DFT results

Q: What does r²SCAN give for Y6CoCu5 (C2/m)?
A: The DOS within ~0.4 eV of E_F is 0.659 states/eV per atom.

Q: What does PBEsol give for GaTaO4 (No. 109)?
A: The bulk modulus B is 222 GPa.

Task: estimate the r²SCAN result for MgPd2Au5 (No. 55).
Answer: lattice parameter a 5.741 Å, lattice parameter b 11.49 Å and unit-cell edge length c 4.044 Å

Q: What does HSE06 give for the Li2YO6I (11-20) surface (No. 148) (5.1 Å thick)?
A: The CBM depth below vacuum is 4.2 eV.

Q: What does r²SCAN give for Nb incorporated on the Hf sublattice (NbHf) in HfZrTi2N4 (No. 166) (1-in-4 replacement)?
A: The DOS within ~0.4 eV of E_F is 0.380 states/eV per atom.

Q: What does r2SCAN+SOC give for the Pd2Au2Ag3 (110) surface (No. 12) (3.7 Å thick)?
A: The E_surf is 1.4 J m-2.

Task: estimate the HISS result for Au3In4Sb2 (No. 71) (remark: doubtful).
Answer: DOS within ~0.2 eV of E_F 0.233 states/eV per atom

Task: estimate the HSE06 result for C incorporated on the Ge sublattice (CGe) (site 3 of 3) in CaGe2O5 (No. 2) (1-in-8 replacement).
Answer: calculated largest E_g near the Fermi energy 4.633 eV and calculated energy separation between the highest filled and lowest empty states 4.633 eV